Simulation summary

r2SCAN predicts that the (121) surface of AgInGeSe4 in I-4 (remark: may be polar) has a surface energy γ of 0.51 J/m^2. r2SCAN gives the (11-23) surface of ThSc2Co9 in R-3m a surface energy γ of 2.10 J/m^2. r2SCAN+rVV10 predicts that the orthorhombic MgV2O5 (110) surface in Cmcm, #63 has a surface energy γ of 1.10 J/m^2. r2SCAN gives the monoclinic AgMgGaTe3 (111) surface in Cc, #9 a surface energy γ of 0.36 J/m^2. r2SCAN predicts that the alpha-PbO2-type ZnF2 (120) surface has a surface energy γ of 0.68 J/m^2. r2SCAN gives the tetragonal NaCd2InTe4 (101) surface in I-42m, #121 a surface energy γ of 0.29 J/m^2. r2SCAN gives the (110) surface of Ti6CN2 in P42/mnm a surface energy γ of 2.66 J/m^2. r2SCAN predicts that the orthorhombic Ca2OS (001) surface in Pmmn, #59 has a surface energy γ of 0.57 J/m^2. r2SCAN+rVV10 gives the monoclinic Cu2HgSnTe2Se2 (111) surface in C2, #5 a surface energy γ of 0.46 J/m^2. r2SCAN gives the (01-12) surface of AlVO3 in R-3 a surface energy γ of 1.52 J/m^2. r2SCAN gives the trigonal La2GdO3 (10-12) surface in P-3m1, #164 a surface energy γ of 0.88 J/m^2. r2SCAN+rVV10 predicts that the (041) surface of HfTe5 in Cmcm has a surface energy γ of 0.23 J/m^2. r2SCAN predicts that the orthorhombic YSc2S4 (130) surface in Cmcm, #63 has a surface energy γ of 0.70 J/m^2. r2SCAN gives the rhombohedral V3Mo3Si2 (10-14) surface in R32, #155 a surface energy γ of 2.97 J/m^2. r2SCAN predicts that the trigonal MnAs2O6 (21-31) surface in P-31m, #162 has a surface energy γ of 1.14 J/m^2. r2SCAN+rVV10 gives the (10-12) surface of NaBiGeTe3 in P3m1 a surface energy γ of 0.34 J/m^2.